When VAsO5 (P-1) (+3% biaxial strain in the (001) plane, other dimensions held) is calculated with vdW-DF2, the effective mass of electrons is 3.10 m_e.
When B$_{2}$SbAs (P$\bar{4}$m2, tetragonal) is calculated with DFT-LDA, the C$_{33}$ is 231.0 GPa, the C$_{44}$ is 120.7 GPa, the Poisson's ratio (Hill) is 0.163, the hardness (Vickers, empirical estimate) is 15.55 GPa, the v$_{L}$ (polycrystal) is 6.645 km/s and the transverse elastic wave velocity in the polycrystal is 4.217 km/s.
We ran PET-OMAD-S (machine-learned potential) on Tl (P6$_{3}$/mmc, hexagonal) (+1% biaxial strain in the (0001) plane) and found that its elastic strain energy is 0.758 meV/atom and its average of the two in-plane principal stresses (tension taken as positive) is 0.415 GPa.
When Ga$_{2}$B$_{2}$N$_{3}$As (Pmm2, orthorhombic) (at 2 GPa) is calculated with rev-vdW-DF2, the cell parameter a is 3.075 Å, the b-axis length is 6.415 Å, the lattice parameter c is 5.395 Å, the mass per unit volume is 4.338 g/cm^3, the mean nearest-neighbour (NN) spacing is 1.714 Å and the minimum first-shell coordination distance d$_{min}$ of N is 1.479 Å.
We ran GGA-PBEsol on SnAgAl$_{3}$ (Cm, monoclinic) and found that its E$_{form}$ is 0.06 eV/atom.
We ran PET-OMAD-S (machine-learned potential) on AlSc$_{4}$Y$_{2}$N$_{7}$ (Imm2, orthorhombic) and found that its mean atomic volume is 11.8 Å³ per atom.
When SnSi$_{5}$C$_{2}$ (Cm, monoclinic) (+3% biaxial strain in the (001) plane) is calculated with RPBE, the mean atomic volume is 17.6 Å³ per atom.
When Al3P2As (P-3m1) (+1% biaxial strain in the (0001) plane) is calculated with r²SCAN, the out-of-plane strain ε$_{⊥}$ for the (0001) orientation is -0.718 %.
When CdZn9 (Amm2) (-1.5% biaxial strain in the (001) plane) is calculated with SevenNet-0 (machine-learned potential) (remark: doubtful: it relaxed to a cell whose proportions differ from the given one's by over 8%), the mean atomic volume is 16.1 Å³ per atom.
When cubic spinel In$_{2}$CdO$_{4}$ (on the lattice of ZnIn2O4) is calculated with HSE06@PBE, the calculated band gap E$_{g}$ is 2.68 eV.
We ran PBEsol+D3(BJ) on AlGa$_{2}$P$_{3}$ (Imm2, orthorhombic) and found that its calculated band gap E$_{g}$ is 1.54 eV.
We ran HSEsol on Zn$_{2}$CdMg$_{2}$S$_{5}$ (Imm2, orthorhombic) and found that its calculated minimum direct band gap is 3.098 eV.